DFT results

pristine copper (110) substrate, Cl atom (bonded to 2 Cu of the surface) of the adsorbed product of the step SiH2Cl2 → SiH2Cl* + Cl*, at a coverage of 0.93/nm²
functional: r²SCAN+rVV10
remark: the product may have lower forms
adsorbate–surface Cl–Cu bond length: 2.24 angstrom
vertical distance above the highest heavy atom of the adsorbate-free surface: 1.9 angstrom